r²SCAN on r²SCAN+rVV10 geometries predicts that a C atom (bonded to 3 H and C; one of 2 alike) of intact adsorbed acetylacetone (enol) on bare Cu(100) (coverage 0.99 per nm²) has a C Bader charge (ground state) of 0.01 e, a QTAIM charge of C in the presence of the core hole, including the hole's charge of -1.13 e, a core-hole-induced increase in the adsorbate's Bader electron count (overestimates CT) of 0.65 and a full span of initial-state C 1s XPS shifts within the set of like atoms (highest − lowest) of 0.06 eV.
r²SCAN on r²SCAN+rVV10 geometries predicts that a C atom (in C12H21O2Ti; bonded to 3 C and Ti; one of 5 alike) of the adsorbed product of the step O-H* + Ti(C5Me5)(OMe)3 → O-Ti(C5Me5)(OMe)2* + MeOH on TiO2(001) (anatase, hydroxylated, terminal OH at 4.7 nm⁻²) (adsorbate coverage of 0.78 per nm²) (remark: the real surface's full reconstruction is left out; the product may have lower forms) has a C Bader charge (ground state) of -0.12 e, a QTAIM charge of C in the presence of the core hole, including the hole's charge of -1.26 e, a core-hole-induced increase in the adsorbate's Bader electron count (overestimates CT) of 0.13 and a full span of initial-state C 1s XPS shifts within the set of like atoms (highest − lowest) of 0.25 eV.
r²SCAN on r²SCAN+rVV10 geometries gives a C atom (bonded to H and 2 C; one of 5 alike) of intact adsorbed aniline on hydroxylated monoclinic (-111) HfO2 with surface densities of 2.3 × 10¹⁴ cm⁻² terminal OH, 2.3 × 10¹⁴ cm⁻² bridging OH and 2.3 × 10¹⁴ cm⁻² H2O (adsorbate coverage of 0.76 per nm²) a C Bader charge (ground state) of -0.01 e, a QTAIM charge of C in the presence of the core hole, including the hole's charge of -1.26 e, a core-hole-induced increase in the adsorbate's Bader electron count (overestimates CT) of 0.11 and a full span of initial-state C 1s XPS shifts within the set of like atoms (highest − lowest) of 0.19 eV.
r²SCAN on r²SCAN+rVV10 geometries gives a C atom (in C5HF6O2; bonded to 3 F and C; one of 2 alike) of reacted hexafluoroacetylacetone (enol) (split into C5HF6O2 (on Zn) and H (on O)) on hydroxylated ZnO(10-10) surface of wurtzite with 3.0 terminal OH, 3.0 bridging OH and 3.0 H2O molecules per nm² (adsorbate coverage of 0.75 per nm²) (remark: other products may be lower) a C Bader charge (ground state) of 1.83 e, a QTAIM charge of C in the presence of the core hole, including the hole's charge of 0.90 e and a core-hole-induced increase in the adsorbate's Bader electron count (overestimates CT) of 0.10.
r²SCAN on r²SCAN+rVV10 geometries gives a C atom (in a molecule with no bond to the surface; bonded to 3 H and N; one of 8 alike) of intact adsorbed Mo(NMe2)4 on hydroxylated α-cristobalite SiO2(101) (single silanols, 4.9 OH/nm²) (adsorbate coverage of 0.61 per nm²) a C Bader charge (ground state) of 0.33 e, a QTAIM charge of C in the presence of the core hole, including the hole's charge of -0.78 e, a core-hole-induced increase in the adsorbate's Bader electron count (overestimates CT) of 0.05 and a full span of initial-state C 1s XPS shifts within the set of like atoms (highest − lowest) of 0.32 eV.
r²SCAN on r²SCAN+rVV10 geometries predicts that a C atom (bonded to 3 H and Pt; one of 3 alike) of intact adsorbed Pt(MeCp)Me3 on bare (0001)-oriented ruthenium surface (adsorbate coverage of 0.99 per nm²) (remark: partly dissociated, with a bond stretched by over 18%; at best metastable, as a reacted form is lower) has a C Bader charge (ground state) of -0.23 e, a QTAIM charge of C in the presence of the core hole, including the hole's charge of -1.11 e, a core-hole-induced increase in the adsorbate's Bader electron count (overestimates CT) of 0.67 and a full span of initial-state C 1s XPS shifts within the set of like atoms (highest − lowest) of 0.39 eV.
r²SCAN on r²SCAN+rVV10 geometries gives a C atom (in C2H2F3O2; bonded to H, 2 O and C) of reacted CF3COOH (turned into C2H2F3O2 (with H from the slab, on Si)) on Si(111), with one H on each top Si atom (coverage 0.87 per nm²) (remark: other products may be lower) a C Bader charge (ground state) of 1.21 e, a QTAIM charge of C in the presence of the core hole, including the hole's charge of 0.02 e and a core-hole-induced increase in the adsorbate's Bader electron count (overestimates CT) of 0.16.
r²SCAN on r²SCAN+rVV10 geometries gives a C atom (bonded to H, 2 C and Ru; one of 10 alike) of intact adsorbed RuCp2 on adsorbate-free β-Si3N4(10-10) (adsorbate coverage of 0.76 per nm²) a C Bader charge (ground state) of -0.16 e, a QTAIM charge of C in the presence of the core hole, including the hole's charge of -1.24 e, a core-hole-induced increase in the adsorbate's Bader electron count (overestimates CT) of 0.21 and a full span of initial-state C 1s XPS shifts within the set of like atoms (highest − lowest) of 0.60 eV.
r²SCAN on r²SCAN+rVV10 geometries gives a C atom (in C5H16NSi2; bonded to 3 H and Si; one of 5 alike) of reacted SiMe3(NHSiMe3) (split into C5H16NSi2 (on Pt) and CH3 (on Pt)) on bare Pt(111) (coverage 0.94 per nm²) (remark: other products may be lower) a C Bader charge (ground state) of -0.76 e, a QTAIM charge of C in the presence of the core hole, including the hole's charge of -1.37 e, a core-hole-induced increase in the adsorbate's Bader electron count (overestimates CT) of 0.56 and a full span of initial-state C 1s XPS shifts within the set of like atoms (highest − lowest) of 0.25 eV.
r2SCAN predicts that P_C-Sc_Si in 4H-SiC (4H structure, net charge 0, at the C position with 4 Si atoms 1.89 Å away and the Si position with 4 C atoms 1.88 to 1.89 Å away) has a mean Bader charge per atom for 2 C atoms lying 4.9 Å from the defect center of -2.74 e and a Q_Si (Bader, single atom at r = 5.5 Å from the defect centre) of 2.71 e.
r2SCAN gives cleavage through a sheet of interstitial C in the (10-10) plane of TaN (space group P-6m2) (WC-type structure, 2.95 C per nm² or 1 per 4 primitive cells of the plane, neutral cell, cut between atomic planes 1.70 Å apart, with N outermost on one side and Ta on the other, with C in the crystal before cleaving) (remark: r2SCAN probably overstates the clean faces' magnetism) a net Bader charge of carbon of -0.33 e, a shortest carbon-nitrogen distance of 1.303 angstrom and an expansion perpendicular to the sheet of 0.24 angstrom.
r²SCAN on r²SCAN+rVV10 geometries gives a C atom (in C6H18N3Ti; bonded to 3 H and N; one of 6 alike) of the adsorbed product of the step Ge-H* + Ti(NMe2)4 → Ge-Ti(NMe2)3* + HNMe2 on Ge(100)-(2×1), with one H on each dimer atom (coverage 0.78 per nm²) (remark: the product may have lower forms) a C Bader charge (ground state) of 0.42 e, a QTAIM charge of C in the presence of the core hole, including the hole's charge of -0.74 e, a core-hole-induced increase in the adsorbate's Bader electron count (overestimates CT) of 0.19 and a full span of initial-state C 1s XPS shifts within the set of like atoms (highest − lowest) of 0.14 eV.
r²SCAN on r²SCAN+rVV10 geometries gives a C atom (in a molecule with no bond to the surface; bonded to 3 H and C; one of 4 alike) of intact adsorbed SiH3(NiPr2) on bare (111)-oriented iridium surface (adsorbate coverage of 0.98 per nm²) (remark: at best metastable, as a reacted form is lower) a C Bader charge (ground state) of -0.06 e, a QTAIM charge of C in the presence of the core hole, including the hole's charge of -1.11 e, a core-hole-induced increase in the adsorbate's Bader electron count (overestimates CT) of 0.30 and a full span of initial-state C 1s XPS shifts within the set of like atoms (highest − lowest) of 0.15 eV.
r²SCAN on r²SCAN+rVV10 geometries gives a C atom (in CH3; bonded to 3 H, and to Ga of the surface) of reacted AlMe2(OiPr) (split into C4H10AlO (on Ga and O) and CH3 (on Ga)) on bare β-Ga2O3(010) (coverage 0.73 per nm²) (remark: the surface is metastable, as it has a lower form; other products may be lower) a C Bader charge (ground state) of -0.39 e, a QTAIM charge of C in the presence of the core hole, including the hole's charge of -1.22 e and a core-hole-induced increase in the adsorbate's Bader electron count (overestimates CT) of 0.38.
r²SCAN on r²SCAN+rVV10 geometries gives a C atom (in C2H6In; bonded to 3 H and In; C-In 2.18 Å) of the adsorbed product of the step O-H* + InMe3 → O-InMe2* + CH4 on bixbyite (Ia-3) Y2O3 with a hydroxylated (111) face carrying bridging OH at an areal density of 3.1 nm⁻² (adsorbate coverage of 0.52 per nm²) (remark: the product may have lower forms) a C Bader charge (ground state) of -0.43 e, a QTAIM charge of C in the presence of the core hole, including the hole's charge of -1.19 e and a core-hole-induced increase in the adsorbate's Bader electron count (overestimates CT) of 0.18.
r²SCAN on r²SCAN+rVV10 geometries predicts that a C atom (in C3H8N; bonded to 3 H and C) of reacted Hf(NEtMe)4 (split into C9H24HfN3 (on Mo and O) and C3H8N (on Mo)) on Mo(110), with half a layer of O in threefold hollows (2×1) (coverage 0.55 per nm²) (remark: other products may be lower) has a C Bader charge (ground state) of 0.02 e, a QTAIM charge of C in the presence of the core hole, including the hole's charge of -1.11 e and a core-hole-induced increase in the adsorbate's Bader electron count (overestimates CT) of 0.42.